Cs2Ni3Te4 (space group Fmmm) by PET-OMat-S (machine-learned potential) → arithmetic mean of the Voigt and Reuss shear moduli 6.18 GPa, Hill-averaged Young's modulus 16.42 GPa, ν$_{H}$ 0.329, longitudinal sound speed in the polycrystalline material 2.121 km/s, polycrystalline transverse sound velocity 1.071 km/s, θ$_{D}$ from elastic constants 111.9 K
Hg$_{4}$S$_{2}$SeTe (space group Amm2, no. 38) by PET-OMat-S (machine-learned potential) → arithmetic mean of the Voigt and Reuss shear moduli 13.29 GPa, Hill-averaged Young's modulus 36.08 GPa, maximum zone-centre vibrational frequency of the computational cell 225.4 cm-1, ν$_{H}$ 0.357, longitudinal sound speed in the polycrystalline material 2.853 km/s, polycrystalline transverse sound velocity 1.346 km/s
ZnSnPAs (space group I2$_{1}$2$_{1}$2$_{1}$, no. 24) by PET-OMAD-S (machine-learned potential) → arithmetic mean of the Voigt and Reuss shear moduli 31.74 GPa, Hill-averaged Young's modulus 81.66 GPa, ν$_{H}$ 0.286
Zr-Ti-Cd-Au compound Zr$_{3}$TiCd$_{2}$Au$_{2}$ (space group P2$_{1}$/m, no. 11) by PET-OMat-S (machine-learned potential) → arithmetic mean of the Voigt and Reuss shear moduli 38.02 GPa, Hill-averaged Young's modulus 101.0 GPa, maximum zone-centre vibrational frequency of the computational cell 230.4 cm-1, energy of mixing ΔE$_{mix}$ (reference states: Ti$_{2}$CdAu and Zr$_{2}$CdAu, both in space group P21/m) 8.689 meV atom⁻¹, ν$_{H}$ 0.328, longitudinal sound speed in the polycrystalline material 3.946 km/s
barium strontium tantalum oxide (Ba$_{3}$SrTa$_{2}$O$_{9}$) (space group P$\bar{3}$m1, no. 164) by DFT-PBEsol → arithmetic mean of the Voigt and Reuss shear moduli 50.93 GPa, Hill-averaged Young's modulus 130.7 GPa, C$_{11}$ 209.1 GPa, C$_{12}$ 75.48 GPa, C$_{13}$ 72.99 GPa, C$_{33}$ 102.1 GPa
SiC$_{3}$N$_{4}$ (space group Pm, no. 6) by PET-MAD-S 1.6 (machine-learned potential) → arithmetic mean of the Voigt and Reuss shear moduli 211.4 GPa, Hill-averaged Young's modulus 500.9 GPa, maximum zone-centre vibrational frequency of the computational cell 1242 cm-1, energy of mixing ΔE$_{mix}$ (reference states: CN and SiN, both in space group Pnnm) 204.8 meV atom⁻¹, ν$_{H}$ 0.185, longitudinal sound speed in the polycrystalline material 12.75 km/s
titanium niobium germanide (Ti$_{4}$NbGe$_{3}$) (space group I4/mcm, no. 140) by PET-MAD-S 1.6 (machine-learned potential) → arithmetic mean of the Voigt and Reuss shear moduli 62.11 GPa, Hill-averaged Young's modulus 159.6 GPa, C$_{11}$ 256.4 GPa, C$_{12}$ 76.56 GPa, C$_{13}$ 64.63 GPa, C$_{33}$ 199.1 GPa
Nb-Ag-Au-In compound Nb$_{4}$Ag$_{3}$AuIn$_{4}$ (space group Imm2, no. 44) by PET-OMat-S (machine-learned potential) → arithmetic mean of the Voigt and Reuss shear moduli 39.64 GPa, Hill-averaged Young's modulus 105.6 GPa, maximum zone-centre vibrational frequency of the computational cell 186.9 cm-1, energy of mixing ΔE$_{mix}$ (reference states: NbAuIn and NbAgIn, both in space group P63/mmc) -0.329 meV atom⁻¹, ν$_{H}$ 0.331, longitudinal sound speed in the polycrystalline material 4.025 km/s
Zr-Nb-Pt compound Zr$_{3}$Nb$_{3}$Pt$_{2}$ (space group R32, no. 155) by PET-OMAD-S (machine-learned potential) → arithmetic mean of the Voigt and Reuss shear moduli 68.86 GPa, Hill-averaged Young's modulus 180.8 GPa, maximum zone-centre vibrational frequency of the computational cell 252.2 cm-1, energy of mixing ΔE$_{mix}$ (reference states: Nb$_{3}$Pt and Zr$_{3}$Pt, both in space group Pm$\bar{3}$n) 5.661 meV atom⁻¹, ν$_{H}$ 0.313, longitudinal sound speed in the polycrystalline material 4.837 km/s
Fe$_{2}$SiGe (space group P4/mmm, no. 123) by DFT (r2SCAN) → arithmetic mean of the Voigt and Reuss shear moduli 85.84 GPa, Hill-averaged Young's modulus 229.8 GPa, energy of mixing ΔE$_{mix}$ (reference states: FeSi and FeGe, both in space group Pm$\bar{3}$m) 43.06 meV atom⁻¹, ν$_{H}$ 0.339, longitudinal sound speed in the polycrystalline material 6.603 km/s, polycrystalline transverse sound velocity 3.261 km/s
Ti-Pt-Cu-Ag compound Ti$_{2}$Pt$_{6}$Cu$_{3}$Ag (space group Cm, no. 8) by PET-OMAD-S (machine-learned potential) → arithmetic mean of the Voigt and Reuss shear moduli 82.09 GPa, Hill-averaged Young's modulus 217.3 GPa, maximum zone-centre vibrational frequency of the computational cell 246.5 cm-1, energy of mixing ΔE$_{mix}$ (reference states: TiPt$_{3}$Ag$_{2}$ and TiPt$_{3}$Cu$_{2}$, both in space group Cmmm) 13.48 meV atom⁻¹, ν$_{H}$ 0.323, longitudinal sound speed in the polycrystalline material 4.534 km/s
Be$_{2}$Zn$_{2}$CdSSe$_{4}$ (space group Imm2, no. 44) by PET-OMat-S (machine-learned potential) → arithmetic mean of the Voigt and Reuss shear moduli 31.17 GPa, Hill-averaged Young's modulus 79.73 GPa, maximum zone-centre vibrational frequency of the computational cell 506.2 cm-1, energy of mixing ΔE$_{mix}$ (reference states: Be$_{2}$Cd$_{3}$SSe$_{4}$ and Be$_{2}$Zn$_{3}$SSe$_{4}$, both in space group Imm2) 6.761 meV atom⁻¹, ν$_{H}$ 0.279, longitudinal sound speed in the polycrystalline material 4.634 km/s